We ran r²SCAN on orthorhombic Ga2Mg5Sr (space group #71) and found that its mean Sr Bader volume is 22.5 Å³, its mean Mg Bader volume is 12.7 Å³ and its mean Ga Bader volume is 53.2 Å³.

When tetragonal FeCrV4 (space group #123) is calculated with r²SCAN, the mean V Bader volume is 11.8 Å³, the mean Cr Bader volume is 13.7 Å³ and the mean Fe Bader volume is 14.7 Å³.

We ran r²SCAN on orthorhombic Ba5B3O9Cl (space group #20) and found that its mean Ba Bader volume is 24.5 Å³, its mean B Bader volume is 1.8 Å³, its mean O Bader volume is 16.7 Å³ and its mean Cl Bader volume is 30.5 Å³.

We ran r²SCAN on MgNi2Sn (space group P63/mmc) and found that its mean Mg Bader volume is 5.6 Å³, its mean Ni Bader volume is 16.0 Å³ and its mean Sn Bader volume is 21.7 Å³.

When monoclinic Sn4Ag3Se8 (space group #12) is calculated with r²SCAN+rVV10, the mean Ag Bader volume is 19.0 Å³, the mean Sn Bader volume is 19.3 Å³ and the mean Se Bader volume is 28.1 Å³.

When triclinic C13H11BrO5 (space group #2) is calculated with r²SCAN+rVV10, the mean C Bader volume is 9.1 Å³, the mean H Bader volume is 5.9 Å³, the mean O Bader volume is 15.2 Å³ and the mean Br Bader volume is 36.8 Å³.

When tetragonal Al7CuCa2 (space group #115) is calculated with r²SCAN, the mean Ca Bader volume is 14.7 Å³, the mean Cu Bader volume is 22.1 Å³ and the mean Al Bader volume is 21.0 Å³.

We ran r²SCAN on tetragonal Fe4MnTa5 (space group #123) and found that its mean Ta Bader volume is 14.6 Å³, its mean Mn Bader volume is 13.8 Å³ and its mean Fe Bader volume is 14.0 Å³.

When BaPd5P2 (space group Immm) is calculated with r²SCAN, the mean Ba Bader volume is 23.8 Å³, the mean Pd Bader volume is 17.9 Å³ and the mean P Bader volume is 15.0 Å³.

We ran r²SCAN+rVV10 on CeYSe2 (space group R-3m) and found that its mean Ce Bader volume is 22.6 Å³, its mean Y Bader volume is 15.9 Å³ and its mean Se Bader volume is 31.3 Å³.

When tetragonal ZnAu6Sb (space group #123) is calculated with r²SCAN, the mean Au Bader volume is 19.0 Å³, the mean Zn Bader volume is 11.4 Å³ and the mean Sb Bader volume is 19.9 Å³.

We ran r²SCAN on Rb2F3 (space group Cmc21) and found that its mean Rb Bader volume is 25.0 Å³ and its mean F Bader volume is 16.3 Å³.

When tetragonal Sn2AlLa5 (space group #140) is calculated with r²SCAN, the mean La Bader volume is 28.8 Å³, the mean Al Bader volume is 40.2 Å³ and the mean Sn Bader volume is 38.2 Å³.

We ran r²SCAN+rVV10 on monoclinic Mn2NiSe3 (space group #11) and found that its mean Ni Bader volume is 11.9 Å³, its mean Mn Bader volume is 11.8 Å³ and its mean Se Bader volume is 26.8 Å³.

We ran r²SCAN on ScMg8Pd6 (space group R-3) and found that its mean Sc Bader volume is 11.8 Å³, its mean Mg Bader volume is 7.3 Å³ and its mean Pd Bader volume is 35.6 Å³.

When RhSnRuO6 (space group P42nm) is calculated with r²SCAN, the mean Rh Bader volume is 11.1 Å³, the mean Sn Bader volume is 9.9 Å³, the mean Ru Bader volume is 10.6 Å³ and the mean O Bader volume is 11.3 Å³.